r²SCAN+SOC gives conduction electrons in orthorhombic GeS2 a Seebeck coefficient at 600 K and a carrier concentration of 1e+18 cm⁻³ of -700 μV K⁻¹, a Seebeck coefficient at 600 K and a carrier concentration of 1e+19 cm⁻³ of -501 μV K⁻¹, a Seebeck coefficient at 600 K and a carrier concentration of 1e+20 cm⁻³ of -304 μV K⁻¹ and a Seebeck coefficient at 600 K and a carrier concentration of 1e+21 cm⁻³ of -119 μV K⁻¹.
r²SCAN+SOC gives conduction electrons in DyNaSe2 (R-3m, rhombohedral) a Seebeck coefficient at 600 K and a carrier concentration of 1e+18 cm⁻³ of -618 μV K⁻¹, a Seebeck coefficient at 600 K and a carrier concentration of 1e+19 cm⁻³ of -420 μV K⁻¹, a Seebeck coefficient at 600 K and a carrier concentration of 1e+20 cm⁻³ of -229 μV K⁻¹ and a Seebeck coefficient at 600 K and a carrier concentration of 1e+21 cm⁻³ of -80 μV K⁻¹.
r²SCAN+U predicts that La2MgNiO6 (R-3) (at 600 K) has a phonon thermal conductivity in the a direction inside one 100 nm grain of 1.6 W/m-K, a κ_L along b in a single 100 nm grain of 1.6 W/m-K and a lattice contribution to the thermal conductivity along c within one grain of size 100 nm of 1.9 W/m-K.
HSE06+SOC gives conduction electrons in SiP2O7 (P21/c, monoclinic) a Seebeck coefficient at 300 K and a carrier concentration of 1e+18 cm⁻³ of -402 μV K⁻¹, a Seebeck coefficient at 300 K and a carrier concentration of 1e+19 cm⁻³ of -212 μV K⁻¹ and a Seebeck coefficient at 300 K and a carrier concentration of 1e+20 cm⁻³ of -68 μV K⁻¹.
DFT-r2SCAN gives olivine-type TmNaGeO4 a mean atomic volume of 13.4 A^3/atom.
DFT-r2SCAN gives Nd4Si3S12 (R3c, rhombohedral) (evaluated at temperature T = 300 K) a κ_L along a of 0.37 W/m-K, a b-direction phonon thermal conductivity k_ph of 0.37 W/m-K and a κ_ph ∥ c of 0.87 W/m-K.
DFT-r2SCAN gives AgP3O8 (C2/m, monoclinic) (remark: has imaginary modes) a frequency of the highest polar LO mode of 1310 1/cm.
DFT-r2SCAN predicts that BaB4Se7 (Pmn21, orthorhombic) (evaluated at temperature T = 300 K) has a median free path of the heat carriers of 32 nm, a κ-weighted median phonon speed of 2.2 km s⁻¹ and a median lifetime of heat-carrying phonons of 15 ps.
DFT-r2SCAN gives YCu3O6H6Cl3 (P-3m1, trigonal) a magnetization M of 0.00 μB per atom.
r²SCAN+rVV10 predicts that GeI2 (R-3m, rhombohedral) (remark: without LO-TO splitting) has a highest optical phonon frequency at Γ of 176 1/cm.
HSE06+SOC predicts that conduction electrons in Ag5PO4Te (P4/nmm, tetragonal) has a Seebeck coefficient at 900 K and a carrier concentration of 1e+18 cm⁻³ of -497 μV K⁻¹, a Seebeck coefficient at 900 K and a carrier concentration of 1e+19 cm⁻³ of -303 μV K⁻¹ and a Seebeck coefficient at 900 K and a carrier concentration of 1e+20 cm⁻³ of -133 μV K⁻¹.
r²SCAN+rVV10 predicts that AgInTeSe (I212121) (at 300 K) has a median free path of the heat carriers of 13 nm, a κ-weighted median phonon speed of 1.4 km s⁻¹ and a median lifetime of heat-carrying phonons of 8.4 ps.
r²SCAN+rVV10 gives BiAsS3 (Pnma, orthorhombic) a specific heat at constant volume at 298 K of 0.307 J/(g K).
DFT-r2SCAN predicts that AuYO3 (P21/m, monoclinic) (evaluated at temperature T = 600 K) has a median speed of heat-carrying phonons along the highest-κ direction of 2.2 km s⁻¹ and a median heat-carrier lifetime in the most thermally conductive direction of 5.3 ps.
r²SCAN+SOC gives V2WO8 (Cm) an electrical conductivity per relaxation time σ/τ of the undoped material in its most conductive direction at 900 K of 0.0011 ×10¹⁸ per Ω m s, a σ_2/τ (undoped, 900 K) of 0.00048 ×10¹⁸ per Ω m s and an undoped σ/τ along the least conducting axis at 900 K of 0.00015 ×10¹⁸ per Ω m s.
HSE06+SOC gives holes in Sr4Sn4O11 (Pm) a Seebeck coefficient at 600 K and a carrier concentration of 1e+18 cm⁻³ of 574 μV K⁻¹, a Seebeck coefficient at 600 K and a carrier concentration of 1e+19 cm⁻³ of 418 μV K⁻¹, a Seebeck coefficient at 600 K and a carrier concentration of 1e+20 cm⁻³ of 226 μV K⁻¹ and a Seebeck coefficient at 600 K and a carrier concentration of 1e+21 cm⁻³ of 61 μV K⁻¹.
DFT-r2SCAN predicts that CaHfSiO5 (C2/c) (remark: has imaginary modes) has a phonon ω_min (imaginary modes negative) of -62 1/cm, a maximum phonon wavenumber of 1013 1/cm and a maximum ω_LO(Γ) of 1005 1/cm.
DFT-r2SCAN predicts that Be4BaLi2O6 (P4/ncc, tetragonal) (evaluated at temperature T = 600 K) has a κ_ph of 3.0 W/m-K, an isotopically pure lattice thermal conductivity of 3.0 W/m-K, a lattice thermal conductivity of a polycrystal with 100 nm grains of 2.8 W/m-K, a phonon thermal diffusivity of 0.75 mm²/s, a volumetric specific heat at constant volume of 4.02 MJ/(m³ K) and an anharmonic phonon linewidth as a percentage of phonon frequency (weighted by heat capacity) of 5.1.
DFT-r2SCAN predicts that BiAgSr3O6 (R-3c, rhombohedral) (evaluated at temperature T = 300 K) has a median free path of the heat carriers of 11 nm, a κ-weighted median phonon speed of 2.1 km s⁻¹ and a median lifetime of heat-carrying phonons of 3.6 ps.
r²SCAN+rVV10 gives ZnBa2S3 (Pnma, orthorhombic) an average on-site IFC (Ba) of 76 N/m, an average on-site IFC (Zn) of 98 N/m and an average on-site IFC (S) of 91 N/m.
HSE06+SOC gives electrons in Zr3Sn2S8 (C2/m) a Seebeck coefficient at 900 K and a carrier concentration of 1e+18 cm⁻³ of -577 μV K⁻¹, a Seebeck coefficient at 900 K and a carrier concentration of 1e+19 cm⁻³ of -460 μV K⁻¹, a Seebeck coefficient at 900 K and a carrier concentration of 1e+20 cm⁻³ of -272 μV K⁻¹ and a Seebeck coefficient at 900 K and a carrier concentration of 1e+21 cm⁻³ of -118 μV K⁻¹.
r²SCAN+rVV10 gives K3NbS4 (Pnma) an rms atomic displacement of potassium per Cartesian direction at 0 K of 0.069 Å, an rms atomic displacement of niobium per Cartesian direction at 0 K of 0.042 Å and an rms atomic displacement of sulfur per Cartesian direction at 0 K of 0.065 Å.
r²SCAN+SOC predicts that holes in Zr(PO4)F (C2/c) (remark: The holes are so heavy that they may hop rather than move in bands, which the calculation assumes) has a Seebeck coefficient at 300 K and a carrier concentration of 1e+18 cm⁻³ of 786 μV K⁻¹, a Seebeck coefficient at 300 K and a carrier concentration of 1e+19 cm⁻³ of 588 μV K⁻¹, a Seebeck coefficient at 300 K and a carrier concentration of 1e+20 cm⁻³ of 390 μV K⁻¹ and a Seebeck coefficient at 300 K and a carrier concentration of 1e+21 cm⁻³ of 190 μV K⁻¹.
r²SCAN+U predicts that CrLaTeO6 (P-31c, trigonal) has a thermal pressure slope ∂P_th/∂T along a at 300 K of 1.9 MPa/K, a thermal pressure slope ∂P_th/∂T along b at 300 K of 1.9 MPa/K and a ∂P_c/∂T at constant strain at 300 K of 1.2 MPa/K.